With HSE06 ΔSCF on r²SCAN+rVV10 geometries, we obtain for a surface Hf atom (bonded to 5 O and F, and to F of the adsorbate; 3.3 Å below the adsorbate-free surface's top heavy atom) beside intact adsorbed MoF6 on amorphous HfO2 with 6.7 F per nm² (coverage 0.84 per nm²) (remark: its lab check passed, but had no case like this; one small patch, and a learned potential made the glass; the surface is metastable, as it has a lower form; its calibration, in a metal, may not carry over; a bond of the surface opens; less sure for a transition metal in a compound) a core-level Hf 4f7/2 binding energy (from the vacuum level of the adsorbate-free surface, calibrated to one measured line) of 22.41 eV.